Simulation summary

## amorphous LaAlO3, reaction La-O + NH3 → La-NH2 + H-O of one molecule with one La-O bond, at one 2.37 Å bond picked for a low product, with the attacked La bonded to 6 O, and the leaving O to 4 La at angles of 96°, 115° and 138° to the bond, at the transition state
r2SCAN+rVV10 results
remark: a learned potential made the glass; other bonds change too; the attacked bond doesn't fully break
Bader atomic charge Q of the attacked lanthanum centre: 2.13 e
net Bader charge on the departing O: -1.34 e
q_Bader(N of the molecule): -1.52 e
Bader charge on the transferred H atom: 0.47 e